Calculated properties

compound; system; theory; remark; result
amorphous oxide of Ga and Zn in the atomic ratio 1:5; "Zn atom (bonded to 4 O; 3.33 Å from the defect) at interstitial H (charge -1; as H on metal; nearest metals Zn at 1.7 Å, Zn at 1.8 Å, Zn at 2.6 Å, Zn at 3.3 Å and Zn at 3.3 Å)"; r2SCAN; "not checked against measurements; a learned potential made the glass; usually not the lowest form at this charge; without the cell's charged background, about 0.2 eV higher per unit of positive charge; with the core hole its sign may differ"; "initial-state ΔBE(Zn 1s) vs. the Zn mean in the defect-free film 0.07 eV; ΔEB(Zn 1s, initial state) with respect to the same site in the defect-free cell 0.01 eV"
the reactant complex of the gas-phase oxygen transfer Ru(tmm)(CO)2 + N2O → RuO(tmm)(CO)2 + N2; "singlet; tmm: trimethylenemethane"; r2SCAN-D4//ωB97X-D3(BJ); not checked against measurements; enthalpy minus the summed enthalpies of the isolated reactants, all at 298 K -79.7 kJ/mol